{"compound": "AlInO5Sn", "space_group": "P2_1/c, No. 14", "method": "r²SCAN+rVV10", "calculated Eg^dir [eV]": 2.78}
{"compound": "CdF2ORb2", "space_group": "Immm, No. 71", "system": "(110) face", "method": "r²SCAN", "γ_surf [J/m^2]": 0.27}
{"compound": "ordered Cs0.5Rb0.5Au", "space_group": "Fm-3m, No. 225", "method": "HSE06", "calculated Eg^dir [eV]": 1.83, "calculated band gap with SOC [eV]": 0.75}
{"compound": "AgCu2Ir", "space_group": "P-3m1, No. 164", "system": "NM calculation", "method": "r²SCAN", "density [g/cc]": 12.88, "cohesive energy [eV/atom]": 4.37, "electronic DOS g(EF) [per eV per atom]": 0.429}